Calculated properties

Within PET-OMAD-S (machine-learned potential), CdZnSSe (space group P3m1, #156) (ε_[0001] = +3.6%, uniaxial) is found to have a strain energy of 8.607 meV atom⁻¹ and a tension-positive uniaxial stress of 3.383 GPa.
Within LDA, Cd2HgS3 (space group P3m1, #156) (+2% (0001) biaxial strain) is found to have a strain energy of 6.291 meV atom⁻¹ and a ⟨σ_∥⟩ (tension positive) of 2.028 GPa.
Within vdW-DF-cx, InGaZnO4 (space group R3m, #160) (+1.6% (0001) biaxial strain) is found to have a strain energy of 4.651 meV atom⁻¹ and a ⟨σ_∥⟩ (tension positive) of 3.676 GPa.
vacancy-ordered double perovskite K2PtBr6 (-1.5% (001) biaxial strain) was studied in PBEsol, where its strain energy equals 1.330 meV atom⁻¹ and its ⟨σ_∥⟩ (tension positive) equals -0.504 GPa.
Within PBEsol, GeSi3O8 (space group C2, #5) (-0.8% (100) biaxial strain) is found to have a strain energy of 0.515 meV atom⁻¹ and a ⟨σ_∥⟩ (tension positive) of -0.329 GPa.
Si3Ge2Sn (space group P3m1, #156) (ε_[1-100] = +1%, uniaxial) was studied in GFN1-xTB (tight binding), where its strain energy equals 0.676 meV atom⁻¹ and its tension-positive uniaxial stress equals 0.899 GPa.
Within PET-MAD-S 1.6 (machine-learned potential), VW2Ge3Si3 (space group Cm) (-3% biaxial strain in the (001) plane) is found to have a strain energy of 36.67 meV atom⁻¹ and a ⟨σ_∥⟩ (tension positive) of -15.07 GPa.
WO3 (space group Cmcm, #63) (under +3% shear between [001] and [100]) was studied in r²SCAN, where its strain energy equals 2.736 meV atom⁻¹ and its shearing stress equals 2.082 GPa.